G0W0@r2SCAN run on LiTm2PS2 (P-3m1), against: TiO2 (remark: 4f levels left out) finished: theoretical E_g (G0W0) = 1.63 eV
G0W0@r2SCAN run on lithium tetrasilicate (Pmc21) finished: theoretical E_g (G0W0) = 9.12 eV
DFT-r2SCAN run on KCu5Si3 (potassium copper silicide) (Cmcm), (1 3 1) slab (remark: perhaps lowered by a distortion) finished: surface energy σ = 0.96 J/m2
DFT-r2SCAN run on Na2Y14IrO14I14Br5 (P-1) finished: theoretical bandgap = 1.34 eV